Simulation summary

RPBE predicts that W solute occupying a host-atom site in the Σ5 (310)/[001] symmetric tilt GB of fcc Cu (one W atom per 0.20 nm² of boundary, pulled along its normal at 0 K with the lateral lattice held, 40-site bicrystal 3.6 Å across at its narrowest with boundaries 12 Å apart) (remark: not checked against measurements) has a segregation-induced change in ideal GB tensile strength relative to the clean GB of 29.8 %.